First-principles data

monoclinic Al₄Ti₃B₄O₁₈ in P2₁/c, no spin / r²SCAN+U / crystallographic density Dx: 3.74 g/cm^3
triclinic GaVO₃ in P1̄ / r²SCAN+U / crystallographic density Dx: 5.15 g/cm^3 / formation energy ΔEcp relative to the most competing phases: 5 meV per atom
trigonal Mg₄CdS₅ in P3m1 / r2SCAN / crystallographic density Dx: 2.65 g/cm^3 / formation energy ΔEcp relative to the most competing phases: 21 meV per atom / cohesive energy (E_coh): 3.75 eV/atom
SeOClF in P21 / r²SCAN+D4 / crystallographic density Dx: 3.13 g/cm^3